First-principles data

compound, space group, theory, remark, formation energy referenced to the I4/mmm phases of Au₂Cu and Au₂Mn [meV per atom]
Au8MnCu3, C2/m, SevenNet-0 (machine-learned potential), doubtful: the cell and its end members may not have kept one structure, 1.619